First-principles data

[r²SCAN on HSE06 geometries] zircon-type ZrSiO4, F_O, charge 0, spin 1/2, about Cs symmetry, nucleus: Zr with 7 O at 2.06 to 2.28 Å and 1 F at 2.28 Å, 3.91 Å from the atom with the most spin (remark: this charge is never the stable one): integrated spin magnetization in the atom's Voronoi volume = 0.040 electrons
[r²SCAN on HSE06 geometries] BN (F-43m), Si on B's site next to a vacancy of B, charge -1, spin 1/2, about Cs symmetry, nucleus: Si with 4 N at 1.62 to 1.74 Å, part of the defect, 3.97 Å from the atom with the most spin: integrated spin magnetization in the atom's Voronoi volume = 0.004 electrons
[r²SCAN on HSE06 geometries] 4H-SiC, nearest-neighbor C_i–Ti_Si pair, 4H polytype, charge -1, spin 1/2, on the quasi-cubic site of Si, about Cs symmetry, nucleus: Si with 4 C at 1.80 to 1.90 Å, 2.62 Å from the atom with the most spin, mean of 2 alike: integrated spin magnetization in the atom's Voronoi volume = 0.047 electrons
[PBEsol on HSE06 geometries] monoclinic HfO2, Rh_Hf, charge -2, spin 1/2, about C1 symmetry, nucleus: Rh with 5 O at 2.02 to 2.20 Å, part of the defect and with the most spin: integrated spin magnetization in the atom's Voronoi volume = 0.749 electrons